1. sphalerite ZnTe, +0.5% biaxial strain parallel to (110): bond-order (force field) energy relative to the unstrained structure 0.395 meV/atom, mean in-plane stress σ∥ (positive = tensile) 0.459 GPa
2. monoclinic Ti₂TaNbO₈ in Pm, #6, +0.8% biaxial strain parallel to (100): PET-OMat-S (machine-learned potential) energy relative to the unstrained structure 1.226 meV/atom, mean in-plane stress σ∥ (positive = tensile) 2.083 GPa
3. PbO, freestanding sheet, in-plane strain: -2%, biaxial: DFT (LDA) energy relative to the unstrained structure 6.286 meV/atom, avg. in-plane σ2D (tension > 0) -1.373 N/m
4. zinc-blende SnSi, -4.5% biaxial strain parallel to (111): PET-MAD-S 1.6+D3(BJ) (machine-learned potential) energy relative to the unstrained structure 45.26 meV/atom, mean in-plane stress σ∥ (positive = tensile) -6.490 GPa
5. wurtzite GaSb, -3% biaxial strain in (101̄0), no Poisson relaxation: PET-OMAD-S (machine-learned potential) energy relative to the unstrained structure 19.87 meV/atom, mean in-plane stress σ∥ (positive = tensile) -4.004 GPa
6. BaSrCa2Ti4O12 in I4/mmm, +3% biaxial strain in the (001) plane: rigid-ion Morse (force field) energy relative to the unstrained structure 16.31 meV/atom, mean in-plane stress σ∥ (positive = tensile) 6.951 GPa
7. monoclinic Ga₄PAs₃ in Pc, #7, +3% biaxial strain in (010), no Poisson relaxation: GFN1-xTB (tight binding) energy relative to the unstrained structure 17.47 meV/atom, mean in-plane stress σ∥ (positive = tensile) 3.685 GPa
8. monoclinic GaAl₂BAs₄ in Cm, #8, +2.4% strain along the [100] axis, no transverse cell relaxation: SevenNet-l3i5+D3(BJ) (machine-learned potential) energy relative to the unstrained structure 4.188 meV/atom, uniaxial stress (tension positive) 2.716 GPa
9. TaNbMoP3 in Amm2, +1% uniaxial strain along [100]: PET-MAD-S 1.6 (machine-learned potential) energy relative to the unstrained structure 1.418 meV/atom, uniaxial stress (tension positive) 2.992 GPa
10. clinocervantite (SbO₂), under uniaxial strain of +3% in the [100] direction: DFT-PBEsol energy relative to the unstrained structure 7.525 meV/atom, uniaxial stress (tension positive) 6.164 GPa
11. Li3FeN2 in Ibam, -1.2% uniaxial strain along [010]: PET-OMat-S (machine-learned potential) energy relative to the unstrained structure 0.880 meV/atom, uniaxial stress (tension positive) -2.586 GPa
12. PbZnSe2 in R-3m, -3.6% biaxial strain in the (0001) plane: SevenNet-l3i5 (machine-learned potential) energy relative to the unstrained structure 17.62 meV/atom, mean in-plane stress σ∥ (positive = tensile) -3.352 GPa
13. orthorhombic BaCu₂SnSe₄ in Ama2, #40, -3% biaxial strain in (001), no Poisson relaxation: DFT-PBE energy relative to the unstrained structure 14.69 meV/atom, mean in-plane stress σ∥ (positive = tensile) -2.954 GPa
14. orthorhombic TaNbO₅ in Pmm2, #25, shear strain of +1.2% between the [100] and [010] directions: DFT-PBEsol energy relative to the unstrained structure 0.129 meV/atom, tangential stress 0.245 GPa
15. orthorhombic InGaSe₂ in I222, #23, -1% biaxial strain parallel to (001): DFT-PBE energy relative to the unstrained structure 1.078 meV/atom, mean in-plane stress σ∥ (positive = tensile) -0.604 GPa
16. orthorhombic B₃N₂P in Imm2, #44, under uniaxial strain of +0.8% in the [100] direction: GFN1-xTB (tight binding) energy relative to the unstrained structure 0.822 meV/atom, uniaxial stress (tension positive) 4.201 GPa